Computed values

Within PBEsol, Mg4PdCu3 (P4/mmm) is found to have an E$_{form}$ of -0.22 eV atom⁻¹.

Within r²SCAN, Nb$_{3}$CrC$_{2}$N$_{2}$ (P3m1) is found to have a density ρ of 7.539 g/cm^3, a mean NN distance of 2.155 Å, a cell parameter a of 3.020 Å, a c-axis lattice parameter of 10.67 Å and a mean distance d$_{avg}$ of the 6 nearest atoms from the Cr site of 2.156 Å.

Li$_{7}$NbO$_{6}$ (R3) (ε$_{biax}$ = +2% in the (11$\bar{2}$0) plane) was studied in MACE-MPA-0 (machine-learned potential), where its volume per atom equals 9.8 Å^3/atom.

Within HSE06, MgCdHg$_{2}$Se$_{4}$ (P3m1) ((0001) in-plane biaxial strain of -3%, no out-of-plane cell relaxation) is found to have a calculated bandgap energy of 0.62 eV.

VCu$_{7}$ (Fm$\bar{3}$m) was studied in r²SCAN, where its bulk modulus B$_{0}$ equals 151 GPa.

Within LAK, InGaBi$_{2}$ (P$\bar{4}$m2) is found to have a volume per atom of 38.4 Å^3/atom.

Within r2SCAN+rVV10, Al$_{2}$Se$_{5}$ (C2/m) (at p = 4.5 GPa) is found to have a conduction-band effective mass of 0.25 m_e.

Within r²SCAN, In$_{2}$NP (P4/nmm) (at p = 2 GPa) is found to have a cell parameter a of 4.170 Å, a c-axis lattice parameter of 8.118 Å, a density ρ of 6.461 g/cm^3, a mean NN distance of 2.282 Å and a mean first-shell distance at the In site of 2.206 Å.